Simulation summary

According to DFT (r2SCAN), Yb$_{2}$MnFeO$_{6}$ (ytterbium manganese iron oxide) (P2$_{1}$/c, monoclinic) has a lead of the best altermagnetic order over the best other of -40.1 meV per magnetic atom.